First-principles data

| Compound | Symmetry | Case | Theory | Result |
|---|---|---|---|---|
| Sr6Al7O16 (110) | I-43d | top layer half a plane of O, then Sr, AlO, SrO2, O, Al, Al2O4, Al, O, SrO2, AlO, Sr, 2 O, Sr2Al, 2 O, Sr, AlO, SrO2, O, Al, Al2O4, Al, O, SrO2, AlO, Sr, 2 O and Sr2Al | r2SCAN | work function 2.51 eV |
| WO3 (tungstic oxide) | P2_1/c | C_W | DD-RSH-CAM | (2−/2+) charge transition level above the VBM 2.55 eV; (2−/2+) charge transition level below the CBM 1.43 eV |